optB88-vdW predicts that WMoSeTe3 in Imm2, No. 44 has a conduction-band effective mass of 0.75 m0.